Calculations on orthorhombic Zr3P in No. 62 with r²SCAN yield a unscreened plasma energy of free electrons of 2.61 eV, a least unscreened plasma energy over polarisations of 2.29 eV, a lowest plasmon of 17.95 eV, a sunlight absorbed by an opaque piece of 43 %, a daylight through a 10 nm film of 21 % and a width of hyperbolic range of 0.00 eV.

Calculations on rhombohedral Pt3IrLa8Te4 in No. 166 with r2SCAN+rVV10 yield a unscreened plasma energy of free electrons of 2.60 eV, a least unscreened plasma energy over polarisations of 2.18 eV, a lowest plasmon of 12.98 eV, a sunlight absorbed by an opaque piece of 60 %, a daylight through a 10 nm film of 59 % and a width of hyperbolic range of 0.00 eV.

Calculations on orthorhombic InIrMg in No. 47 with r²SCAN yield a unscreened plasma energy of free electrons of 6.42 eV, a least unscreened plasma energy over polarisations of 5.45 eV, a lowest plasmon of 12.66 eV, a plasmonic quality −ε1/ε2 at 633 nm of 0.31, a sunlight absorbed by an opaque piece of 42 % and a daylight through a 10 nm film of 59 %.

Calculations on tetragonal Fe2ScB2 in No. 139 with r²SCAN yield a unscreened plasma energy of free electrons of 4.40 eV, a least unscreened plasma energy over polarisations of 4.35 eV, a lowest plasmon of 19.81 eV, a plasmonic quality −ε1/ε2 at 633 nm of 0.07, a sunlight absorbed by an opaque piece of 41 % and a daylight through a 10 nm film of 21 %.

Calculations on cubic SnInCu in No. 216 with r²SCAN yield a unscreened plasma energy of free electrons of 7.66 eV, a lowest plasmon of 13.04 eV, a plasmonic quality −ε1/ε2 at 633 nm of 0.96, a sunlight absorbed by an opaque piece of 25 %, a daylight through a 10 nm film of 12 % and a mean interband ε2 from 800 to 2500 nm of 19.

With r²SCAN, we obtain for orthorhombic AlMoZr in No. 38 a unscreened plasma energy of free electrons of 2.35 eV, a least unscreened plasma energy over polarisations of 2.18 eV, a lowest plasmon of 18.36 eV, a plasmonic quality −ε1/ε2 at 633 nm of 0.14, a sunlight absorbed by an opaque piece of 38 % and a daylight through a 10 nm film of 19 %.

Calculations on rhombohedral In2Au15Sr2 in No. 166 with r²SCAN yield a unscreened plasma energy of free electrons of 4.49 eV, a least unscreened plasma energy over polarisations of 4.02 eV, a plasmonic quality −ε1/ε2 at 633 nm of 0.98, a sunlight absorbed by an opaque piece of 29 %, a daylight through a 10 nm film of 37 % and a width of hyperbolic range of 0.00 eV.

Calculations on tetragonal InIrCu2 in No. 123 with r²SCAN yield a unscreened plasma energy of free electrons of 5.40 eV, a least unscreened plasma energy over polarisations of 3.85 eV, a lowest plasmon of 14.68 eV, a plasmonic quality −ε1/ε2 at 633 nm of 0.24, a sunlight absorbed by an opaque piece of 39 % and a daylight through a 10 nm film of 29 %.

With r²SCAN, we obtain for rhombohedral ordered LaMg1.5Zn0.5 in No. 166 a unscreened plasma energy of free electrons of 3.56 eV, a lowest plasmon of 10.90 eV, a plasmonic quality −ε1/ε2 at 633 nm of 0.60, a sunlight absorbed by an opaque piece of 32 %, a daylight through a 10 nm film of 26 % and a width of hyperbolic range of 0.00 eV.

Calculations on Ba2Pd4SbAs3 in P-4m2 with r²SCAN yield a unscreened plasma energy of free electrons of 3.77 eV, a least unscreened plasma energy over polarisations of 1.61 eV, a lowest plasmon of 12.50 eV, a plasmonic quality −ε1/ε2 at 633 nm of 0.72, a sunlight absorbed by an opaque piece of 43 % and a daylight through a 10 nm film of 58 %.

With r²SCAN, we obtain for orthorhombic Zn6IrRh5 in No. 65 a unscreened plasma energy of free electrons of 6.97 eV, a least unscreened plasma energy over polarisations of 6.88 eV, a lowest plasmon of 19.35 eV, a plasmonic quality −ε1/ε2 at 633 nm of 0.13, a sunlight absorbed by an opaque piece of 34 % and a daylight through a 10 nm film of 34 %.

With r²SCAN, we obtain for tetragonal Ru2EuGeAs in No. 107 a unscreened plasma energy of free electrons of 3.53 eV, a least unscreened plasma energy over polarisations of 3.11 eV, a lowest plasmon of 13.94 eV, a sunlight absorbed by an opaque piece of 52 %, a daylight through a 10 nm film of 31 % and a width of hyperbolic range of 0.00 eV.

Calculations on hexagonal Fe3Ti2Ge in No. 194 with r²SCAN yield a unscreened plasma energy of free electrons of 2.67 eV, a least unscreened plasma energy over polarisations of 2.26 eV, a lowest plasmon of 18.77 eV, a sunlight absorbed by an opaque piece of 40 %, a daylight through a 10 nm film of 19 % and a width of hyperbolic range of 0.00 eV.

Calculations on cubic Ir4Ba3Ge4 in No. 217 with r²SCAN yield a unscreened plasma energy of free electrons of 2.74 eV, a lowest plasmon of 12.59 eV, a sunlight absorbed by an opaque piece of 54 %, a daylight through a 10 nm film of 32 % and a mean interband ε2 from 800 to 2500 nm of 19.

Calculations on cubic AlAg2Mg3 in No. 227 with r²SCAN yield a unscreened plasma energy of free electrons of 3.29 eV, a lowest plasmon of 10.02 eV, a plasmonic quality −ε1/ε2 at 633 nm of 1.1, a sunlight absorbed by an opaque piece of 24 %, a daylight through a 10 nm film of 17 % and a mean interband ε2 from 800 to 2500 nm of 77.

With r²SCAN, we obtain for orthorhombic Ga3Ag2Sc2 in No. 63 a unscreened plasma energy of free electrons of 3.63 eV, a least unscreened plasma energy over polarisations of 2.68 eV, a lowest plasmon of 13.13 eV, a plasmonic quality −ε1/ε2 at 633 nm of 0.10, a sunlight absorbed by an opaque piece of 43 % and a daylight through a 10 nm film of 29 %.